First-principles data

r2SCAN on r2SCAN+rVV10 geometries run on bare W(110) slab, surface W atom (bonded to 10 W, and to N of the adsorbate; 0.1 Å above the adsorbate-free surface's top heavy atom; one of 2 alike) beside reacted Hf(NMe2)4 (split into C8H23HfN4 (on W) and H (on W)), adsorbate coverage of 0.88 per nm² (remark: other products may be lower) finished: ground-state partial charge on W from Bader analysis = 0.14 e, Bader charge of W with the core hole (hole charge included) = -0.48 e, CLS_max − CLS_min for W 4f7/2 over like atoms (initial state) = 0.12 eV
r2SCAN run on 2H-WSe2 in P63/mmc, Cl on Se's site next to a vacancy of Se, 2H polytype, at the measured lattice, charge +1, atom: W with 1 Cl at 2.43 Å and 4 Se at 2.52 to 2.53 Å, 2.4 Å from the defect finished: ground-state q_Bader(W) = 0.94 e, Bader charge difference Δq of W (defective minus pristine crystal) = -0.14 e